Formula & Symmetry & System & Method & Remark & Substitution energy [eV] \\
\hline
ScCo & Pm-3m & Al substituting for Co, 1 in 16 & DFT (PBEsol) & doubtful & 0.18 \\